Calculated properties

Calculations on SrCu2F6 (C2/m) with r2SCAN yield a net magnetic moment of 0.00 μB per atom. With r2SCAN, we obtain for Cs12P4O3Se5S8 (P1) a net magnetic moment of 0.00 μB per atom. Calculations on LaFeSiH (P4/nmm) (double counting: fixed, bands: pbesol, kelvin: 600) with PBEsol+DMFT at 600 K with a fixed double counting yield a magnetic ions' share of the states at the poorer edge of the gap by DMFT, taken as 0 if there is no gap or a wide band sets it of 0.00 %. With r2SCAN, we obtain for Ca3Fe2B4C4As2 (C2) a shear modulus of 71 GPa and a Young's modulus of 176 GPa. With r2SCAN+U+rVV10, we obtain for Li2CrSi4O10 (P-1) a shear modulus of 31 GPa and a Young's modulus of 73 GPa. With r2SCAN, we obtain for MnFe4C3 (manganese iron carbide) (Cmcm) a density of 6.96 g/cm³, an energy above competing phases of 273 meV/atom, a cohesive energy of 5.33 eV/atom and a states at Fermi level of 0.58 per eV per atom. Calculations on SnS3 (tin sulfide) (P1) with r2SCAN+rVV10 yield a density of 3.64 g/cm³ and a cohesive energy of 3.55 eV/atom. Calculations on Zr2CrSi2 (zirconium chromium silicide) (P4/mbm) with r2SCAN yield a formation energy of -0.69 eV per atom. Calculations on Ag2TiWO6 (silver titanium tungsten oxide) (P-1) (ISPIN = 1) with r2SCAN yield a volume of 13.7 Å³ per atom. With HSE06, we obtain for NbNSe (Pmmn) a calculated least direct gap of 0.05 eV and a calculated band gap with spin-orbit coupling of 0.00 eV. With r2SCAN, we obtain for Co2SbTe (P-6m2) a formation energy of -0.02 eV per atom. Calculations on Cr2ZnGe (chromium zinc germanide) (P4/mmm) with r2SCAN yield a formation energy of 0.01 eV per atom.